| Crystal | Symmetry | Functional | Remark | Result |
|---|---|---|---|---|
| ZrPtPd2 | P4/mmm | HSE06 | - | calculated band gap 0.00 eV |
| TaNb<sub>2</sub> | Cmcm | r2SCAN | without LO-TO splitting | top optical phonon 202 cm⁻¹ |